Calculated properties

[DFT (r2SCAN)] ZrNbSi (#139): average QTAIM charge of Zr = 1.38 e, average QTAIM charge of Nb = 0.38 e, average QTAIM charge of Si = -1.76 e
[DFT (r2SCAN)] HfNi2Zn (#225): average volume per atom = 14 A^3/atom
[DFT (r2SCAN)] olivine-type NaTbGeO4: O 2p orbital occupancy per atom = 5.0, normalized first moment of the occupied O 2p projected density of states about the VBM = -1.61 eV
[DFT (r2SCAN)] TiMo2NiP4 (#164): d_NN(Ni–P) = 2.29 Å, d_NN(Mo–P) = 2.44 Å, d_NN(Ti–P) = 2.50 Å
[DFT (r2SCAN)] Hf6RuSi2 (#189): C_abs/V of a small sphere in water (400–700 nm) = 14 μm²/μm³, C_abs/V of a small sphere in water (700–1350 nm) = 4.9 μm²/μm³
[r²SCAN+rVV10] Ba3Au4As4 (#12): interband contribution to ε_2 at 3 eV = 9.8, interband contribution to ε_2 at 5 eV = 7.6
[DFT (r2SCAN)] Y4Au2Zn (R-3m): Y 4d orbital occupancy per atom = 2.2, centroid of the occupied Y 4d PDOS (E_F = 0) = -2.00 eV, Au 5d orbital occupancy per atom = 9.5, centroid of the occupied Au 5d PDOS (E_F = 0) = -5.19 eV, Zn 3d orbital occupancy per atom = 9.9, centroid of the occupied Zn 3d PDOS (E_F = 0) = -7.33 eV
[DFT (r2SCAN)] TbCd (#221): Tb 5d contribution to N(E_F) in states per eV per Tb atom = 1.75, Cd 4d contribution to N(E_F) in states per eV per Cd atom = 0.032
[DFT (r2SCAN)] Ba2In2Sn (#12): Ba 5d contribution to N(E_F) in states per eV per Ba atom = 0.40, In 5s contribution to N(E_F) in states per eV per In atom = 0.025, In 5p contribution to N(E_F) in states per eV per In atom = 0.41, Sn 5s contribution to N(E_F) in states per eV per Sn atom = 0.014, Sn 5p contribution to N(E_F) in states per eV per Sn atom = 0.19
[DFT (r2SCAN)] Ag5MgSbO6 (#163): m_e* (DOS) = 0.37 m₀, effective DOS N_c (T = 300 K) = 5.7e+18 per cm³, energy separation to the next conduction band = 1.19 eV, hole effective mass m_h* = 1.2 m₀, density of states effective mass of holes = 2.7 m₀, valence-band effective DOS at room temperature = 1.1e+20 per cm³
[DFT (r2SCAN)] Hf2ON2 (C2/c): cohesion energy calculated with SO coupling = 7.28 eV per atom
[r²SCAN shifted to the HSE06 gap] Ce2N2Se (#164): real part of the refractive index at 589 nm with the electric field perpendicular to c = 4.29, index of refraction for c-polarized light (589 nm) = 4.37
[r²SCAN shifted to the HSE06 gap] TlCu7S4 (#85): static index of refraction (electronic only) = 3.11, high-frequency dielectric constant = 9.65, 589 nm refractive index = 3.86, long-wavelength refractive-index anisotropy = 0.050, birefringence value (Δn) at λ = 589 nm = 0.328, direct optical absorption onset E_onset at 1 μm⁻¹ = 2.01 eV
[DFT (r2SCAN)] Ni3Ir (#139): average Bader volume of Ni = 10.1 Å3, average Bader volume of Ir = 16.2 Å3
[DFT (r2SCAN)] CdZnSeS (R3m): zz component of the Cd electric-field-gradient tensor in its principal axis system = -2.32 ×10²¹ V/m², (V_xx − V_yy)/V_zz at the Cd site = 0.00, zz component of the Zn electric-field-gradient tensor in its principal axis system = -0.24 ×10²¹ V/m², (V_xx − V_yy)/V_zz at the Zn site = 0.00, magnitude of the Zn quadrupole coupling constant = 0.708 MHz, max. NQR freq. (Zn) = 0.212 MHz
[r²SCAN shifted to the HSE06 gap] Ba7Rh(BO3)6 (#148): theoretical absorption edge offset above E_g = 0.25 eV, direct optical absorption onset E_onset at 10 μm⁻¹ = 2.27 eV, α at 589 nm (direct transitions only) = 2.8 per μm, maximum theoretical PV efficiency for a 0.5-micrometer-thick absorber (direct absorption only) = 17.7 %
[DFT (r2SCAN)] Ti4ZnGa5 (P4/m): unscreened Drude plasma energy = 3.29 eV, smallest principal Drude plasma energy ħω_p = 2.97 eV, lowest plasmon energy = 15.87 eV, fraction of incident sunlight absorbed by an opaque specimen = 46 %, visible light transmission (VLT) through a 10 nm film = 24 %, bandwidth of hyperbolic dispersion = 0.00 eV
[DFT (r2SCAN)] Cr2NiRh6 (#12): average Bader volume of Cr = 9.7 Å3, average Bader volume of Ni = 11.3 Å3, average Bader volume of Rh = 14.9 Å3
[r²SCAN+U+rVV10] RbMgVCl6 (#5): magnitude of the Mg quadrupole coupling constant = 0.811 MHz, max. NQR freq. (Mg) = 0.226 MHz, zz component of the V electric-field-gradient tensor in its principal axis system = 7.06 ×10²¹ V/m², (V_xx − V_yy)/V_zz at the V site = 0.61, magnitude of the V quadrupole coupling constant = 8.87 MHz, max. NQR freq. (V) = 1.83 MHz
[DFT (r2SCAN)] Sn3W(PO4)6 (#146): dE_g/dP = -1.5 meV/GPa, theoretical hydrostatic deformation potential of the gap (dE_g/dlnV) = 0.09 eV, theoretical V(∂E_g^dir/∂V) = -0.31 eV, B = 58.0 GPa
[hybrid DFT (HSE06)] KIn2GaBr4 (#10): theoretical lowest direct bandgap = 2.11 eV, theoretical band-gap energy (incl. SOC) = 2.08 eV
[DFT (r2SCAN)] Sr3Al2PuO9 (#164): d_NN(Al–O) = 1.87 Å, d_NN(Pu–O) = 2.05 Å, d_NN(Sr–O) = 2.63 Å
[DFT (r2SCAN)] SmPd2Ga2 (#139): lightness in the CIE L*a*b* color space = 81, CIELAB a* (+ red, − green) = -2, yellowness (b*) = 24, C* (CIELAB color) = 24
[r²SCAN+rVV10] ordered InTe0.5S2.5 (#1): dE_g/dP = -53.1 meV/GPa, theoretical hydrostatic deformation potential of the gap (dE_g/dlnV) = 0.99 eV, theoretical V(∂E_g^dir/∂V) = 1.93 eV, B = 18.7 GPa